DFT results

We ran GGA-PBEsol on a neutral Hf vacancy in HfGeO4 (I41/a) (24-atom cell) and found that its mean outward shift of the defect site's first shell of neighbours is 0.319 Å and its largest shift of a host atom is 0.786 Å.